Simulation summary

A (110) thin film of Ti2CO (thickness ≈ 8 Å) was studied in DFT-HSE06, where its computed band gap equals 0.0 eV.
The (100) surface of Sc2ZnAl2 [P4/mbm] (6.5 Å film) was studied in HSE12s, where its computed band gap equals 0.0 eV.
Within DFT-PBEsol, the (110) surface of Sr3Cu2Ge3 [Cmcm] (7.9 Å film) is found to have a computed band gap of 0.0 eV.
Fr2ZnCdSb2 (francium zinc cadmium antimonide) [Amm2] was studied in DFT-HSE06, where its computed band gap equals 0.4 eV.
Within DFT-r2SCAN, Ta2Ru3Rh3 [Pm] is found to have a computed band gap of 0.0 eV.
Co6BPb2 [Fm-3m] was studied in DFT (LDA), where its computed band gap equals 0.0 eV.
The (010) surface of Ta5Sn [Cmmm] (20.5 Å film) was studied in DFT-HSE06, where its computed band gap equals 0.0 eV.
Within HSE12, Bi3Sb5O4S8 [Imm2] is found to have a computed band gap of 0.8 eV.
Within GW (G0W0@r²SCAN), As3SbSe2Te4 [Cm] (remark: doubtful: the cell's symmetry or starting geometry may have kept it from a lower structure) is found to have a computed band gap of 0.4 eV.
The (100) facet of Sb4SeTe5 [Imm2] (4.3 Å thin film) was studied in WC, where its computed band gap equals 0.0 eV.
The (10-10) facet of MgZn2-type KNa2 (12.7 Å thin film) was studied in DFT-HSE06, where its computed band gap equals 0.0 eV.
The (110) facet of intermetallic NiAuSn3 [P2_1/c] (9.2 Å thin film) was studied in HISS, where its computed band gap equals 0.0 eV.
Within DFT-HSE06, the (11-20) facet of HgZn2S3 (mercury zinc sulfide) [R3m] (3.9 Å thin film) is found to have a computed band gap of 3.3 eV.
Within DFT-HSE06, the (100) facet of zhangpeishanite (BaFCl) (4.4 Å thin film) is found to have a computed band gap of 6.7 eV.
Hf3C2N [P-3m1] was studied in vdW-DF-cx, where its computed band gap equals 0.0 eV.
Within DFT-HSE06, the (110) facet of intermetallic AuAg6Zn2 [C2/m] (11.4 Å thin film) is found to have a computed band gap of 0.0 eV.